Calculated properties

Q: What does rev-vdW-DF2 give for the reaction Hf(CpH)(NH2)Cl2* → Hf(CpH)(NH2)Cl* + Cl* on Hf/N-terminated HfN(100)?
A: The dTS(Hf-Cl), breaking bond is 3.40 Å, the ν‡ (magnitude of the imaginary frequency, fixed slab) is 48 cm⁻¹, the net Bader charge of the adsorbate at the transition state is -1.24 e and the zero-point energy contribution to the forward activation barrier is -0.04 eV.